DFT results

rev-vdW-DF2 gives the point defect Bi$_\text{Ge}$ in PtSnGe (space group F-43m, cubic) (site fraction 1/8) (remark: doubtful: it includes the strain energy of another functional's geometry) a substitution energy of 0.68 eV. PET-MAD-S 1.6 (machine-learned potential) gives the Cu$_{2}$Si (10-10) surface (space group P-62m, hexagonal) (film thickness 15.9 Å) a surface energy of 1.25 J m⁻². PET-OMat-S (machine-learned potential) gives Hf$_{3}$Co$_{2}$Ge$_{4}$ (space group C2/m, monoclinic) a lowest Γ-point phonon frequency excluding acoustic modes (imaginary reported as negative) of 60.84 1/cm. PET-MAD-S 1.6 (machine-learned potential) predicts that the point defect P$_\text{As}$ in Rh$_{6}$SrGeAs$_{3}$ (space group P-6m2, hexagonal) (site fraction 1/9) has a substitution energy of -0.43 eV.